1. B2 LuAu, ε$_{biax}$ = +2% in the (001) plane: SevenNet-0 (machine-learned potential) total energy per atom referenced to zero strain 4.036 meV/atom, mean in-plane stress σ$_{∥}$ (positive = tensile) 1.527 GPa
2. monoclinic ordered Sn$_{0.6}$Si$_{0.4}$ in Cm, (001) plane strained biaxially by -3%, remaining dimensions unchanged: GGA-PBEsol total energy per atom referenced to zero strain 23.28 meV/atom, mean in-plane stress σ$_{∥}$ (positive = tensile) -4.672 GPa
3. Ti4NbN5 in C2/m, +1% uniaxial strain along [100]: GFN1-xTB (tight binding) total energy per atom referenced to zero strain 0.794 meV/atom, longitudinal stress in uniaxial tension (+) or compression (−) 2.912 GPa
4. triclinic Na$_{5}$H$_{7}$Se$_{4}$O$_{18}$ in P-1, ε$_{biax}$ = +1.2% in the (010) plane: r²SCAN total energy per atom referenced to zero strain 0.436 meV/atom, mean in-plane stress σ$_{∥}$ (positive = tensile) 0.741 GPa
5. zinc-blende cadmium(II) sulfide, ε$_{biax}$ = +3% in the (111) plane: SevenNet-l3i5 (machine-learned potential) total energy per atom referenced to zero strain 12.35 meV/atom, mean in-plane stress σ$_{∥}$ (positive = tensile) 2.499 GPa
6. half-Heusler HfNiSi, ε$_{biax}$ = -1.5% in the (001) plane: SevenNet-0 (machine-learned potential) total energy per atom referenced to zero strain 5.271 meV/atom, mean in-plane stress σ$_{∥}$ (positive = tensile) -3.504 GPa
7. antimony tritelluride, isolated sheet, uniaxial strain of +1.6% parallel to the shortest primitive vector, no Poisson relaxation: PET-OMat-S (machine-learned potential) total energy per atom referenced to zero strain 1.354 meV/atom, uniaxial stress (tension positive) 0.789 N/m
8. trigonal Mg$_{2}$CdZn$_{3}$O$_{6}$ in P3m1, ε$_{biax}$ = +2% in the (11-20) plane: MACE-MPA-0 (machine-learned potential) total energy per atom referenced to zero strain 7.107 meV/atom, mean in-plane stress σ$_{∥}$ (positive = tensile) 5.270 GPa
9. trigonal Au$_{3}$InSn$_{4}$ in P-3m1, (11-20) plane strained biaxially by -2.25%, remaining dimensions unchanged: PET-MAD-S 1.6 (machine-learned potential) total energy per atom referenced to zero strain 9.804 meV/atom, mean in-plane stress σ$_{∥}$ (positive = tensile) -3.058 GPa
10. cubic perovskite rubidium zinc fluoride in Pm-3m, ε$_{biax}$ = +0.5% in the (111) plane: GGA-PBE total energy per atom referenced to zero strain 0.263 meV/atom, mean in-plane stress σ$_{∥}$ (positive = tensile) 0.627 GPa
11. α-cristobalite silicon dioxide in P4$_{1}$2$_{1}$2, uniaxial [001] strain of +2%: SevenNet-l3i5 (machine-learned potential) total energy per atom referenced to zero strain 0.879 meV/atom, longitudinal stress in uniaxial tension (+) or compression (−) 0.918 GPa
12. Hg2Zn2S3Te in P3m1, +4.5% shear strain between [1-100] and [0001]: Stillinger-Weber (force field) total energy per atom referenced to zero strain 3.184 meV/atom, shear stress σ$_{s}$ 0.911 GPa
13. trigonal Hf$_{2}$NbO$_{6}$ in P-3m1, ε$_{biax}$ = -1.5% in the (0001) plane: MACE-MPA-0 (machine-learned potential) total energy per atom referenced to zero strain 3.997 meV/atom, mean in-plane stress σ$_{∥}$ (positive = tensile) -3.902 GPa
14. orthorhombic ordered Cd$_{0.25}$Hg$_{0.75}$S$_{0.25}$Te$_{0.75}$ in Pmm2, uniaxial [100] strain of +0.75%: Stillinger-Weber (force field) total energy per atom referenced to zero strain 0.261 meV/atom, longitudinal stress in uniaxial tension (+) or compression (−) 0.362 GPa
15. wurtzite zinc(II) sulfide, uniaxial [11-20] strain of -1%: Stillinger-Weber (force field) total energy per atom referenced to zero strain 0.421 meV/atom, longitudinal stress in uniaxial tension (+) or compression (−) -0.685 GPa
16. tetragonal KCuVN$_{2}$ in P-4m2, ε$_{biax}$ = -1.5% in the (001) plane: SevenNet-0 (machine-learned potential) total energy per atom referenced to zero strain 3.175 meV/atom, mean in-plane stress σ$_{∥}$ (positive = tensile) -2.335 GPa